DFT results

Crystal, Symmetry, System, Theory, Remark, Result
Zr3RhNiAuZn3, P3, -, OFR2, -, DOS near E_F (about ±0.4 eV) 0.646 states/eV per atom
elpasolite Cs2NaBiF6, Fm-3m, "neutral H interstitial, 30-atom cell, from the pure elements", MS1, doubtful: it includes the strain energy of another functional's geometry, E_form 2.61 eV
LaZn3Ge, Fmm2, -, PBEsol, -, θ_D^el 341.2 K
Sc4Pd2CuIn, R-3m, "neutral Sc-on-Cu antisite, 32-atom cell, from the pure elements", PET-OMat-S (machine-learned potential), -, E_form 1.47 eV
ZrSe2Br2, C2/m, "S_Br, substituted fraction x = 1/12", HSE06+D3, -, lattice parameter a 6.763 Å; b 12.50 Å; unit-cell edge length c 7.186 Å; average nearest-neighbor distance at the 2-coordinate dopant site 2.471 Å; relative change in volume per atom -0.194 %
CdAl4P4Se, R3m, "Vac_P⁰ (site 2 of 4), 40-atom simulation cell", HSE06, -, calculated HOMO-LUMO gap 0.000 eV
WAs4, C2/c, -, HSE06, -, calculated E_g 0.00 eV
RuAgO3, Pmmm, "neutral O vacancy (2-fold site), 30-atom cell", PBEsol, -, DOS near E_F (about ±0.4 eV) 0.630 states/eV per atom
Hf6ZrCN6, Cm, "P_N (site 2 of 6), substituted fraction x = 1/18", PBEsol, -, substitution energy E_sub 3.18 eV
PtNi5Al6, Cmmm, -, PET-OMat-S (machine-learned potential), -, E_form -0.70 eV per atom
ordered SnS0.25Se1.75, Cm, -, SCAN, doubtful, conduction-band effective mass 0.34 m₀
Ba3In2As4, C2/m, "Sn substituting for In, 1 in 6", HSE06, -, calculated HOMO-LUMO gap 0.000 eV
In4AlP3As2, Imm2, -, HSE06, -, calculated largest gap near E_F 1.339 eV; calculated HOMO-LUMO gap 1.339 eV
W8Cr, I4/mmm, -, vdW-DF-cx, -, DOS near E_F (about ±0.2 eV) 0.500 states/eV per atom
BeCu, Pm-3m, "(110) surface plane, film thickness 20.7 Å", r²SCAN, -, surface energy γ 2.02 J/m2
In2Ga3As3Sb2, Cm, "(010) surface, 8.5 Å film", r²SCAN+D3(BJ)-ATM, -, surface energy γ 0.62 J/m2